1. TiNb4C4 (space group I4/m): DFT (PBEsol) formation energy -0.7 eV/atom
2. orthorhombic NiCo3Ti4 (space group Amm2): DFT (PBEsol) formation energy -0.4 eV/atom
3. ScTeCl (space group Pmmn): PET-OMAD-S+D3(BJ) (machine-learned potential) formation energy -1.6 eV/atom
4. orthorhombic Fe6OF11 (space group Amm2): PBE+U formation energy -2.5 eV/atom
5. cubic CuCo7 (space group Fm-3m): SevenNet-0 (machine-learned potential) formation energy 0.1 eV/atom
6. tetragonal PdCoTi6 (space group I4/mmm): r2SCAN meta-GGA formation energy -0.2 eV/atom
7. rhombohedral TaAlMg2O6 (space group R3): DFT-LDA (remark: doubtful: it includes the strain energy of another functional's geometry) formation energy -3.2 eV/atom
8. Co6BGa2 (space group P-62m), spins ferromagnetic: r2SCAN meta-GGA (remark: doubtful) formation energy -0.1 eV/atom
9. tetragonal CoRu3W4 (space group I4/mmm): r2SCAN meta-GGA formation energy 0.1 eV/atom
10. tetragonal ordered In0.5Al0.5S (space group I4/mcm): DFT-LDA (remark: doubtful: it includes the strain energy of another functional's geometry) formation energy -1.0 eV/atom
11. tetragonal GaInNiTe4 (space group I-4): MACE-MPA-0 (machine-learned potential) formation energy -0.3 eV/atom
12. cubic RuAgRb2F6 (space group Fm-3m): MS1 (remark: doubtful: it includes the strain energy of another functional's geometry) formation energy -2.0 eV/atom